| crystal | space group | theory | remark | highest-frequency Γ mode without LO–TO splitting [cm^-1] |
|---|---|---|---|---|
| Ba2AgAs | R3m | PBEsol | without LO-TO splitting | 134 |
| CoNiPtSi3 | R3m, #160 | PET-OMat-S (machine-learned potential) | without LO-TO splitting | 380 |